{"formula": "SiHCl2 adsorbed on Si-terminated CoSi2(111) precovered with 1.3 iPr-amd per nm²", "case": "1.49 nm² cell, iPr-amd: N,N'-diisopropylacetamidinate", "xc": "r2SCAN+rVV10//rev-vdW-DF2", "remark": "the same calculation in rev-vdW-DF2 missed its lab check on clean surfaces", "formation energy (against HCl(g), SiH4(g) and H2(g)) [eV]": -3.05}
{"formula": "SiH3 adsorbed on Co/Si-terminated CoSi(100) precovered with 13.7 Si per nm²", "case": "1.17 nm² cell", "xc": "RPBE//rev-vdW-DF2", "remark": "the same calculation in rev-vdW-DF2 missed its lab check on clean surfaces", "formation energy (against SiH4(g) and H2(g)) [eV]": -0.59, "change in adsorption energy from the clean surface (positive if weaker) [eV]": 0.06}
{"formula": "SiH₃SiH₂(ads) on Mo₃Si(110) (Si-term., 3.7 N(CH₃)₂/nm² preadsorbed)", "case": "1.35 nm² cell", "xc": "r2SCAN+rVV10//rev-vdW-DF2", "remark": "the same calculation in rev-vdW-DF2 missed its lab check on clean surfaces; the layer rearranges into a higher form than its reference, and a lower one may exist; an adsorbate has partly split; the search may have missed a lower arrangement of the layer", "formation energy (against SiH4(g) and H2(g)) [eV]": -1.75, "change in adsorption energy from the clean surface (positive if weaker) [eV]": 0.32}
{"formula": "Ir self-adatom on fcc Ir(210)", "case": "in a larger cell of 180 sites, ideal cut", "xc": "PBEsol", "remark": "not checked against measurements; this ideal face wouldn't be stable in equilibrium", "formation energy (against the bulk) [eV]": -0.23}
{"formula": "In-on-Hf substitutional defect near the amorphous HfO₂/amorphous InGaZn₄O₇ heterointerface", "case": "1.1 Å into the amorphous HfO2 from interface 2, at a site bonded to 6 O, Fermi level at the VBM of amorphous InGaZn4O7, against tetragonal In and hcp Hf", "xc": "HISS", "remark": "one site in one model; a hybrid's energy for a metal is a doubtful reference; not checked against measurements", "formation energy (charge +1) [eV]": 5.91, "formation energy (charge 0) [eV]": 8.05}
{"formula": "AlHI adsorbed on Al-terminated NiAl(100)", "xc": "RPBE//rev-vdW-DF2", "remark": "the same calculation in rev-vdW-DF2 missed its lab check; some starts fell apart, so it may be short-lived", "formation energy (against Al(s) and HI(g)) [eV]": -2.18}
{"formula": "F on O's site in amorphous Ga-Zn oxide (Ga:Zn = 1:2)", "case": "at an O site originally bonded to Ga at 1.85 Å, Zn at 2.01 Å, Zn at 2.01 Å, Zn at 2.10 Å, Fermi level at the conduction band minimum, against ½F2 and ½O2", "xc": "HSE06", "remark": "a learned potential made the glass; not checked against measurements; one site in one model; may include the glass's own relaxation", "formation energy (charge +1) [eV]": -0.05, "formation energy (charge -1) [eV]": -0.09}
{"formula": "interstitial In near the interface in model 2 of a-SiO₂ on a-InGaZnO₄", "case": "0.6 Å into the amorphous SiO2 from interface 1, bonded to 6 O at charge +3, bonded to 6 O at charge +1, Fermi level at the VBM of amorphous InGaZnO4, against tetragonal In", "xc": "HISS", "remark": "one site in one model; includes a wider rearrangement of the stack; not converged with the cell's size; a hybrid's energy for a metal is a doubtful reference; not checked against measurements", "formation energy (charge +3) [eV]": -8.70}